DFT results

| crystal | space group | theory | mean atomic volume [Å3/atom] |
|---|---|---|---|
| B2SO6 | C2 | r2SCAN | 9.1 |